Simulation summary

When an O atom (bonded to 1 In and 2 Ga; 2.22 Å from the defect) at an O vacancy holding one H (charge -1; as H on metal; the missing O was bonded to 1 In and 2 Ga; nearest metals Ga at 1.3 Å, Ga at 1.8 Å, In at 2.4 Å, Ga at 3.1 Å and Ga at 3.6 Å) in non-crystalline In-Ga oxide of metal composition In:Ga = 1:5 is calculated with r²SCAN (remark: such values missed their lab check; a learned potential made the glass; the structure isn't a minimum in HSE06; it may ionize in a larger cell; metals trap two of the electrons, and in HSE06 such forms are almost never as stable as charge +1), the ¹⁷O quadrupolar coupling constant C_Q is 4.79 MHz and the EFG asymmetry parameter η is 0.67.
When an O atom (bonded to 2 Ga and 2 Zn at 1.87 to 2.33 Å) in amorphous In-Ga-Zn oxide (In:Ga:Zn = 1:3:6) (defect-free, quenched sample 6) is calculated with LAK on r2SCAN geometries (remark: such values missed their lab check; a learned potential made the glass), the ¹⁷O quadrupolar coupling constant C_Q is -2.92 MHz.
We ran r2SCAN with semicore states on an O atom (bonded to 2 Ga and 1 Zn at 1.80 to 2.01 Å) in amorphous Ga-Zn oxide (Ga:Zn = 1:2) (defect-free, quenched sample 4) (remark: such values missed their lab check; a learned potential made the glass; the sign means little, as η is near 1) and found that its ¹⁷O quadrupolar coupling constant C_Q is -4.75 MHz.
When an O atom (bonded to 1 In and 2 Ga at 1.84 to 2.16 Å) in amorphous In-Ga-Zn oxide (In:Ga:Zn = 1:4:1) (defect-free, quenched sample 5) is calculated with r2SCAN with semicore states (remark: such values missed their lab check; a learned potential made the glass), the ¹⁷O quadrupolar coupling constant C_Q is 6.13 MHz.
When an O atom (bonded to 3 In; 3.99 Å from the defect) at interstitial H (charge -1; as a hydroxyl; nearest metals Zn at 2.6 Å, In at 2.9 Å, In at 2.9 Å, Ga at 3.0 Å and In at 3.1 Å) in In-Ga-Zn oxide (amorphous, 3:1:1 metal atomic ratio) is calculated with r²SCAN (remark: such values missed their lab check; a learned potential made the glass; it may ionize in a larger cell; metals trap two of the electrons, and in HSE06 such forms are almost never as stable as charge +1), the ¹⁷O quadrupolar coupling constant C_Q is 3.71 MHz and the EFG asymmetry parameter η is 0.64.
We ran LAK on r2SCAN geometries on an O atom (bonded to 1 In, 1 Ga and 2 Zn; 2.78 Å from the defect) at an O vacancy with one H 2.7 Å away (charge -1; as H on metal; the missing O was bonded to 1 In and 3 Zn; the metals nearest to the vacant site are In at 1.4 Å, Zn at 2.2 Å, Zn at 2.4 Å, Zn at 3.0 Å and In at 3.2 Å) in amorphous InGaZnO4 (a-InGaZnO4) (remark: such values missed their lab check; a learned potential made the glass; metals trap two of the electrons, and in HSE06 such forms are almost never as stable as charge +1; includes a lasting rearrangement of the glass) and found that its ¹⁷O quadrupolar coupling constant C_Q is 3.44 MHz.
We ran r2SCAN with semicore states on an O atom (bonded to 1 In and 2 Ga at 1.84 to 2.18 Å) in non-crystalline In-Ga oxide of metal composition In:Ga = 1:1 (defect-free, melt-quenched sample 6) (remark: such values missed their lab check; a learned potential made the glass) and found that its ¹⁷O quadrupolar coupling constant C_Q is 4.04 MHz.
We ran r2SCAN with semicore states on an O atom (bonded to 3 In and 1 Ga at 2.10 to 2.18 Å) in In-Ga-Zn oxide (amorphous, 3:2:1 metal atomic ratio) (defect-free, melt-quenched sample 3) (remark: such values missed their lab check; a learned potential made the glass) and found that its ¹⁷O quadrupolar coupling constant C_Q is 1.82 MHz.
When an O atom (bonded to 3 Ga; 3.62 Å from the defect) at interstitial H (charge -1; as a hydroxyl; nearest metals Ga at 2.3 Å, Ga at 2.5 Å, Ga at 2.7 Å, Ga at 2.8 Å and Ga at 3.0 Å) in amorphous Ga2O3 (a-Ga2O3) is calculated with HSE06 on r2SCAN geometries (remark: such values missed their lab check; a learned potential made the glass; metals trap two of the electrons; includes a lasting rearrangement of the glass), the ¹⁷O quadrupolar coupling constant C_Q is 5.96 MHz.
When an O atom (bonded to 1 In and 2 Ga; 2.59 Å from the defect) at interstitial H (charge -1; as a hydroxyl; nearest metals Ga at 2.5 Å, Ga at 2.5 Å, Ga at 2.8 Å, In at 2.8 Å and In at 3.0 Å) in amorphous In-Ga-Zn oxide (In:Ga:Zn = 1:2:1) is calculated with HSE06 on r2SCAN geometries (remark: such values missed their lab check; a learned potential made the glass; it may ionize in a larger cell; metals trap two of the electrons, and in HSE06 such forms are almost never as stable as charge +1; includes a lasting rearrangement of the glass), the ¹⁷O quadrupolar coupling constant C_Q is 5.32 MHz.
When an O atom (bonded to 2 In and 1 Ga; 2.88 Å from the defect) at an O vacancy holding two H (charge 0; as two H on metals; the missing O was bonded to 1 In and 2 Ga; nearest metals Ga at 2.0 Å, In at 2.1 Å, Ga at 2.5 Å, In at 3.0 Å and Ga at 3.4 Å) in In-Ga-Zn oxide (amorphous, 2:3:1 metal atomic ratio) is calculated with r²SCAN (remark: such values missed their lab check; a learned potential made the glass), the ¹⁷O quadrupolar coupling constant C_Q is 5.12 MHz and the EFG asymmetry parameter η is 0.65.
When an O atom (bonded to 2 Ga and 2 Zn; 2.87 Å from the defect) at interstitial H (charge +1; as a hydroxyl; nearest metals Ga at 2.4 Å, Ga at 2.5 Å, Ga at 2.9 Å, Ga at 3.0 Å and Ga at 3.0 Å) in non-crystalline Ga-Zn oxide of metal composition Ga:Zn = 5:1 is calculated with HSE06 on r2SCAN geometries (remark: such values missed their lab check; a learned potential made the glass; the sign means little, as η is near 1), the ¹⁷O quadrupolar coupling constant C_Q is 2.27 MHz.
We ran r2SCAN with semicore states on an O atom (bonded to 2 In and 3 Zn at 2.00 to 2.49 Å) in non-crystalline In-Zn oxide of metal composition In:Zn = 1:2 (defect-free, melt-quenched sample 3) (remark: such values missed their lab check; a learned potential made the glass) and found that its ¹⁷O quadrupolar coupling constant C_Q is 3.16 MHz.
We ran HSE06 on r2SCAN geometries on an O atom (bonded to 4 In; 3.80 Å from the defect) at interstitial H (charge +1; as a hydroxyl; nearest metals In at 2.6 Å, In at 2.6 Å, In at 2.9 Å, In at 3.4 Å and In at 3.5 Å) in amorphous In-Zn oxide (In:Zn = 2:1) (remark: such values missed their lab check; a learned potential made the glass) and found that its ¹⁷O quadrupolar coupling constant C_Q is -0.52 MHz.
When an O atom (bonded to 2 In and 2 Ga; 3.21 Å from the defect) at an O vacancy holding one H (charge +1; as H on metal; the missing O was bonded to 3 Ga; nearest metals Ga at 1.7 Å, Ga at 1.9 Å, Ga at 2.2 Å, In at 3.2 Å and Ga at 3.7 Å) in non-crystalline In-Ga oxide of metal composition In:Ga = 1:2 is calculated with HSE06 on r2SCAN geometries (remark: such values missed their lab check; a learned potential made the glass; includes a lasting rearrangement of the glass), the ¹⁷O quadrupolar coupling constant C_Q is -2.94 MHz.
When an O atom (bonded to 1 In, 1 Ga and 2 Zn at 1.93 to 2.30 Å) in amorphous In-Ga-Zn oxide (In:Ga:Zn = 2:1:3) (defect-free, quenched sample 5) is calculated with r2SCAN with semicore states (remark: such values missed their lab check; a learned potential made the glass), the ¹⁷O quadrupolar coupling constant C_Q is -1.96 MHz.
We ran HSE06 on r2SCAN geometries on an O atom (bonded to 2 Ga and 1 Zn; 2.99 Å from the defect) at interstitial H (charge -1; as H on metal; nearest metals Ga at 1.5 Å, Zn at 2.4 Å, Ga at 2.5 Å, Ga at 2.9 Å and Ga at 3.3 Å) in non-crystalline Ga-Zn oxide of metal composition Ga:Zn = 2:1 (remark: such values missed their lab check; a learned potential made the glass; usually not the lowest form at this charge) and found that its ¹⁷O quadrupolar coupling constant C_Q is 5.38 MHz.
When an O atom (bonded to 1 In and 2 Ga at 1.86 to 2.15 Å) (the higher in coupling of 2 such) in non-crystalline In-Ga oxide of metal composition In:Ga = 2:1 (defect-free, melt-quenched sample 4) is calculated with r2SCAN with semicore states (remark: such values missed their lab check; a learned potential made the glass), the ¹⁷O quadrupolar coupling constant C_Q is 6.29 MHz.
When an O atom (bonded to 3 In at 2.12 to 2.19 Å) in amorphous In-Ga oxide (In:Ga = 3:1) (defect-free, quenched sample 5) is calculated with LAK on r2SCAN geometries (remark: such values missed their lab check; a learned potential made the glass), the ¹⁷O quadrupolar coupling constant C_Q is 2.82 MHz.